Simulation summary

the reaction Ru(EtCp)(dmpd)* → Ru(EtCp)* + dmpd* on Ru(10-15) precovered with 5.9 CO per nm² (1.69 nm² cell, dmpd: 2,4-dimethylpentadienyl) was studied in optB88-vdW//rev-vdW-DF2 (remark: the same calculation in rev-vdW-DF2 missed its lab check on clean surfaces' barriers; the barrier may be too high, as the path starts above the reactants' lowest state; the clean surface was searched harder than the layer; only an estimate, as no saddle converged), where its ΔΔE_TS (covered − clean, each vs. gas phase) equals 0.68 eV.
Within r2SCAN+rVV10//rev-vdW-DF2, the elementary step *CH3CH2I → *CH3CHI + *H on Ir(111) in the presence of 1.9 adsorbed MeCp per nm² (slab cell with a surface area of 1.61 nm²) (remark: the same calculation in rev-vdW-DF2 missed its lab check on clean surfaces' barriers; the barrier may be too high, as the path starts above the reactants' lowest state; the clean surface's cell may differ in width) is found to have a ΔΔE_TS (covered − clean, each vs. gas phase) of 0.50 eV.
the reaction Rh(C2H4)2(acac)* → Rh(CH3C(O)CHC(CH2)O)(C2H4)2* + H* on Rh(211) precovered with 1.7 acac per nm² (1.78 nm² cell, acac: acetylacetonate) was studied in rev-vdW-DF2 (remark: this method missed its lab check on clean surfaces' barriers; it binds differently on the clean surface), where its ΔΔE_TS (covered − clean, each vs. gas phase) equals 1.64 eV.